{"formula": "PdAl3", "sg": "P21/m", "xc": "r²SCAN", "incompressibility [GPa]": 112}
{"formula": "Hf2Bi", "sg": "C2/m, no. 12", "xc": "r2SCAN+rVV10", "incompressibility [GPa]": 107}
{"formula": "CaIrSn2", "sg": "Cmcm, no. 63", "xc": "r²SCAN", "incompressibility [GPa]": 85}
{"formula": "FeAlTiO5", "sg": "C2/m", "xc": "r2SCAN+U", "incompressibility [GPa]": 188}
{"formula": "CsDy(C2O4)(SO4)·H2O", "sg": "P21/c", "xc": "r²SCAN", "incompressibility [GPa]": 36}
{"formula": "FeCo4Al3", "sg": "P4/mmm", "xc": "r²SCAN", "incompressibility [GPa]": 192}
{"formula": "RbHfTiN3", "sg": "Cmcm, no. 63", "xc": "r²SCAN", "incompressibility [GPa]": 160}
{"formula": "Sr5FeMo4O15", "sg": "C2/m, no. 12", "xc": "r²SCAN", "incompressibility [GPa]": 180}
{"formula": "Ti2Si3", "sg": "Fmmm", "xc": "r²SCAN", "incompressibility [GPa]": 138}
{"formula": "MnFe3Si4", "sg": "R3, no. 146", "xc": "r²SCAN", "incompressibility [GPa]": 210}
{"formula": "Zr10ReSb5", "sg": "I422", "xc": "r²SCAN", "incompressibility [GPa]": 121}
{"formula": "Sc5Sb4Te", "sg": "Immm, no. 71", "xc": "r²SCAN", "incompressibility [GPa]": 70}
{"formula": "DyPt2In", "sg": "P63/mmc, no. 194", "xc": "r2SCAN+rVV10", "incompressibility [GPa]": 144}
{"formula": "CeTe2I2", "sg": "C2/m, no. 12", "xc": "r2SCAN+rVV10", "incompressibility [GPa]": 9}
{"formula": "Ti3NbSn2C2", "sg": "P3m1", "xc": "r2SCAN+rVV10", "incompressibility [GPa]": 158}
{"formula": "Zr5Si2Sb2", "sg": "Cmce, no. 64", "xc": "r²SCAN", "incompressibility [GPa]": 119}
{"formula": "CaCo2As2", "sg": "I4/mmm, no. 139", "xc": "r²SCAN", "incompressibility [GPa]": 92}
{"formula": "NbIrSi", "sg": "Pnma", "xc": "r²SCAN", "incompressibility [GPa]": 262}
{"formula": "YSc2Sn", "sg": "Cmcm", "xc": "r²SCAN", "incompressibility [GPa]": 65}
{"formula": "BiPtS", "sg": "P213, no. 198", "xc": "r²SCAN", "incompressibility [GPa]": 104}
{"formula": "Zr3TaO", "sg": "Pm-3m, no. 221", "xc": "r²SCAN", "incompressibility [GPa]": 156}
{"formula": "Sc2MoO6", "sg": "P42/mnm", "xc": "r2SCAN+U", "incompressibility [GPa]": 197}
{"formula": "CdGe2Te3", "sg": "Immm, no. 71", "xc": "r2SCAN+rVV10", "incompressibility [GPa]": 55}
{"formula": "Ta3In", "sg": "P4/mmm, no. 123", "xc": "r2SCAN+rVV10", "incompressibility [GPa]": 176}